transition-state theory on HSE06-D3(BJ)//r²SCAN+rVV10 predicts that the reaction BH2* → BH* + H* (decomposition of an adsorbed fragment; the group's H moves to a surface Si atom that is three or more bonds from its site, and its B atom bonds to a surface Si atom that is two bonds from its site) at the two atoms of one dimer (Si-BH2 and Si-H) on otherwise clean Si(001)-2x1 strained in plane by −3.0% (2.22 nm² supercell) (remark: r2SCAN+rVV10 missed its lab check on barriers; a state with two lone dangling bonds may have a lower, spin-polarized form; the surface rearranged as it relaxed) has a log k (base 10, s⁻¹), 400 °C of -0.6, a log k (base 10, s⁻¹), 600 °C of 2.7, a log k (base 10, s⁻¹), 800 °C of 4.7 and a log k (base 10, s⁻¹), 1000 °C of 6.2.

transition-state theory on HSE06-D3(BJ)//r²SCAN+rVV10 gives the reaction Si2H6(g) → SiH3* + SiH3* (dissociative adsorption) at two bonded surface atoms (bare Ge and bare Ge) on otherwise H-covered Si(110) (1.25 nm² cell) (remark: r2SCAN+rVV10 missed its lab check on barriers) a base-10 logarithm of the rate constant (s⁻¹) at 800 °C, with the adsorbed state as the initial state of 8.2 and a base-10 logarithm of the rate constant (s⁻¹) at 1000 °C, with the adsorbed state as the initial state of 8.8.